{"formula": "Ca3Rh2Ga9", "sg": "Immm", "xc": "r²SCAN", "reflectance (450 nm) [%]": 52, "reflectance (550 nm) [%]": 56, "reflectance (633 nm) [%]": 57, "reflectance (650 nm) [%]": 57}
{"formula": "RbTl2UCl8", "sg": "P2/m", "xc": "r²SCAN+rVV10", "hole mass (at 3° from c) [m_e]": 3.7, "hole mass (along b) [m_e]": 15, "hole mass (at 3° from the normal to the bc plane) [m_e]": 28}
{"formula": "LaSb3S6", "sg": "P21/m", "xc": "r²SCAN+rVV10", "energy above hull [meV/atom]": 4, "cohesive energy [eV/atom]": 3.98, "density [g/cm³]": 4.52, "formation energy with spin-orbit coupling [eV/atom]": -0.863}
{"formula": "CaLaPt4In2", "sg": "P-6m2", "xc": "r²SCAN", "reflectance (450 nm) [%]": 47, "reflectance (550 nm) [%]": 49, "reflectance (633 nm) [%]": 55, "reflectance (650 nm) [%]": 57}
{"formula": "Y4RhAl", "sg": "F-43m", "xc": "r²SCAN", "unscreened plasma energy of free electrons [eV]": 1.26, "lowest plasmon [eV]": 12.40, "sunlight absorbed by an opaque piece [%]": 43, "daylight through a 10 nm film [%]": 23, "mean interband ε2 from 800 to 2500 nm": 42}
{"formula": "Hf4GaPN2", "sg": "P-6m2", "xc": "r²SCAN", "field gradient Vzz (Ga) [×10²¹ V/m²]": -15.5, "field gradient's asymmetry (Ga)": 0.00, "quadrupole coupling size (Ga) [MHz]": 64.0, "highest NQR line (Ga) [MHz]": 32.0, "field gradient Vzz (P) [×10²¹ V/m²]": 1.05, "field gradient's asymmetry (P)": 0.00}
{"formula": "Ba6Pd2TlBr3", "sg": "C2/m", "xc": "r²SCAN+rVV10", "mean Bader charge (Ba) [e]": 1.24, "mean Bader charge (Pd) [e]": -1.57, "mean Bader charge (Tl) [e]": -1.66, "mean Bader charge (Br) [e]": -0.89}
{"formula": "SrYCuTeS2", "sg": "Cmcm", "xc": "r²SCAN+rVV10", "remark": "elastically unstable", "elastic constant (C11) [GPa]": 132, "elastic constant (C12) [GPa]": 31.4, "elastic constant (C13) [GPa]": 13.2, "elastic constant (C22) [GPa]": 65.5, "elastic constant (C23) [GPa]": 23.2, "elastic constant (C33) [GPa]": 89.3}